DFT results

r2SCAN gives the recoil ejection of Hf from the surface of hydroxylated monoclinic HfO2(-111), with 2.3 terminal OH and 2.3 bridging OH per nm² (kick along the outward normal to the Hf atom, which has 6 Hf-O bonds to the surface and lies 2.28 Å below the highest atom, 1.31 nm² cell at 0 K) (remark: not checked against measurements) an energy to remove a neutral Hf atom to infinity without relaxation of 24.60 eV.